Task: estimate the HSE06 ΔSCF on r2SCAN+rVV10 geometries result for a surface Al atom (bonded to 3 O, and to N of the adsorbate; 0.5 Å above the adsorbate-free surface's top heavy atom) beside the adsorbed product of the step Hf(NEtMe)4 → Hf(NEtMe)3* + NEtMe* on bare α-Al2O3(0001) (coverage 0.73 per nm²) (remark: its lab check passed, but had no case like this; its calibration, in a metal, may not carry over; the product may have lower forms).
Answer: core-level Al 2p3/2 binding energy (from the vacuum level of the adsorbate-free surface, calibrated to one measured line) 77.00 eV